| Crystal | Symmetry | Functional | Daylight transmittance at a film thickness of 200 nm [%] |
|---|---|---|---|
| ScTaN$_2$ | P6$_3$/mmc, hexagonal | r²SCAN | 0.0 |